Co3Ni3Cu [R3m]
functional: BEEF-vdW
remark: doubtful: it includes the strain energy of another functional's geometry
heat of formation: 0.05 eV per atom

Mo5Ta [No. 164]
functional: r2SCAN+SOC
remark: doubtful: it includes the strain energy of another functional's geometry
heat of formation: -0.09 eV per atom

ordered Ca3Si0.5Ge0.5O [No. 225]
functional: PBEsol
heat of formation: -1.59 eV per atom

SnZnPSb [No. 9]
functional: PBEsol
heat of formation: -0.08 eV per atom

Al4MgSr [No. 191]
functional: WC
remark: doubtful: it includes the strain energy of another functional's geometry
heat of formation: -0.15 eV per atom

ordered Mg0.75Zn0.25SiN2 [No. 1]
functional: SevenNet-0 (machine-learned potential)
heat of formation: -1.13 eV per atom

Zn3MgHg2SSe5 [No. 8]
functional: PBEsol
heat of formation: -0.59 eV per atom

NiRuLaAs2 [No. 129]
functional: PBEsol
heat of formation: -0.88 eV per atom

AlCrIn2O6 [No. 146]
functional: PBEsol
heat of formation: -2.03 eV per atom

Al2GaN3 [No. 119]
functional: TM
remark: doubtful: it includes the strain energy of another functional's geometry
heat of formation: -1.13 eV per atom

ZnCd5Se6 [No. 157]
functional: PET-MAD-S 1.6 (machine-learned potential)
heat of formation: -0.78 eV per atom

ordered Hf0.5Zr1.5N [No. 38]
functional: r2SCAN+SOC
remark: doubtful: it includes the strain energy of another functional's geometry
heat of formation: -1.38 eV per atom